{"formula": "C2La3Si2", "sg": "I4/mmm, #139", "case": "(100) face, 7.6 Å slab", "xc": "PET-OMat-S (machine-learned potential)", "surface energy [J/m²]": 0.91}
{"formula": "Al2GaV5", "sg": "I4/mmm, #139", "case": "(100) face, 3.7 Å slab", "xc": "BEEF-vdW", "remark": "doubtful: it includes the strain energy of another functional's geometry", "surface energy [J/m²]": 2.02}